Simulation summary

β-Si3N4(0001) with 6.0 NH2 and 6.0 NH per nm², surface N atom (bonded to H and Si, and to Si of the adsorbate; level with the adsorbate-free surface's top heavy atom) beside the adsorbed product of the step N-H* + N-Si(SiCl3)Cl2* → (N)2Si(SiCl3)Cl* + HCl (earlier: Si2Cl6 binds at N-H and loses Cl as HCl; SiCl3 = trichlorosilyl), coverage 0.67 per nm² by r2SCAN on r2SCAN+rVV10 geometries (remark: the product may have lower forms) -> initial-state Bader charge of N (no core hole) -1.96 e, final-state Bader charge of N, including the core-hole charge -1.56 e